polar orthorhombic (Pca21) HfO2 with Cd on 3.12% of the cation sites and compensating vacancies on 1.56% of the O sites, stress-free, one quasi-random Hf31CdO63 cell by r2SCAN+rVV10 (remark: not checked against measurements) => Hill bulk modulus 223 GPa, Hill shear modulus 113 GPa
SiO2 (amorphous, dried, strained and exposed Si, free OH: 1.4/nm²), N atom (bonded to 2 C and Si, and to Si of the surface) of intact adsorbed trimethyl(pyrrolidino)silane, adsorbed at an areal density of 0.69/nm² by HSE06 ΔSCF on r2SCAN+rVV10 geometries (remark: not checked against measurements; one small patch, and a learned potential made the glass; the surface is metastable, as it has a lower form) => core-level N 1s binding-energy shift (relative to N bonded to 2 C and Si in gaseous SiMe3(NC4H8)) 2.65 eV
reaction step RhCl(CO)2* + Al(CH3CH(CH2)CH3)3* → Rh(CO)2* + Al(CH3CH(CH2)CH3)3Cl* on RhAl(110) with both Al and Rh in the terminating layer by optB88-vdW//rev-vdW-DF2 (remark: the same calculation in rev-vdW-DF2 missed its lab check; only an estimate, as no saddle converged) => activation barrier from the separately adsorbed reactants 1.18 eV
baddeleyite-type HfO2, Ni on the Hf site, charge +2, spin 1, about C1 symmetry, nucleus: O with 3 Hf at 2.06 to 2.12 Å, 4.67 Å from the atom with the most spin by DFT-HSE06 (remark: a lower, rearranged state exists) => isotropic ¹⁷O hyperfine coupling a -6.74 MHz, axial ¹⁷O hyperfine coupling b (A∥ = a + 2b) -7.72 MHz, quadrupole coupling eQVzz/h of ¹⁷O -0.72 MHz, field-gradient asymmetry η 0.88, net spin on the atom (in its Voronoi cell) 0.089 electrons, net s spin on the atom (in its PAW sphere) 0.002 electrons